Simulation summary

Formula	Symmetry	Method	Maximum zone-centre vibrational frequency of the computational cell [cm⁻¹]
trigonal BaCa2SrTaNbO9	P3m1	DFT-PBEsol	866.8